Simulation summary

Within PBE0-D3(BJ)//ωB97X-D3(BJ), the gas-phase ligand exchange Ru(C2H5)Cp(CO)2 + AlH3 → RuH(C2H5)(CO)2 + AlH2Cp (remark: not checked against measurements) is found to have a transition-state enthalpy at 298 K (relative to the separated reactants, singlet path, step 1 of 2) of 38.5 kJ/mol.

Within ωB97M-V//ωB97X-D3(BJ), the gas-phase reaction HN(CH3)2 + Si(OCH3)(OSiH3)3 → CH3OH + Si(OSiH3)3(N(CH3)2) (second reactant: a molecular model of a methoxy group; surface modeled: silica) (remark: not checked against measurements) is found to have a transition-state enthalpy at 298 K (relative to the separated reactants, singlet path, step 1 of 2) of 79.6 kJ/mol.

the addition MoOCl4(g) + BCl3(g) → Mo(BCl2O)Cl5(g) was studied in r2SCAN-D4//ωB97X-D3(BJ) (remark: not checked against measurements), where its transition-state enthalpy at 298 K (relative to the separated reactants, singlet path, step 1 of 2) equals 47.2 kJ/mol.

Within ωB97M-V//ωB97X-D3(BJ), the gas-phase silylation RhCl(PF3)2 + Si2H6 → Rh(SiH3)(PF3)2 + SiH3Cl (remark: not checked against measurements; a far lower saddle may exist) is found to have a transition-state enthalpy at 298 K (relative to the separated reactants, singlet path, step 1 of 2) of -86.2 kJ/mol.